Compound & Space group & System & Functional & Remark & Result \\
\hline
NiAl & Pm-3m & I trapped at a vacancy of Ni, I next to 8 Al and 6 Ni & DFT-r2SCAN & - & partial charge on iodine from Bader analysis -1.28 e; volume of the I atom's Bader basin 24.1 Å3 \\
the gas-phase insertion Ga(CH3)3 + GeH2 → Ga(GeH2CH3)(CH3)2 & - & - & collision theory for hard spheres 5 Å across & not checked against measurements; no saddle was found, and the real rate may be far lower; may be far slower at low pressure & upper bound on log10(k$_∞$/cm³ molecule⁻¹ s⁻¹) at 100 °C -9.5; upper bound on log10(k$_∞$/cm³ molecule⁻¹ s⁻¹) at 200 °C -9.4; upper bound on log10(k$_∞$/cm³ molecule⁻¹ s⁻¹) at 300 °C -9.4; upper bound on log10(k$_∞$/cm³ molecule⁻¹ s⁻¹) at 400 °C -9.4 \\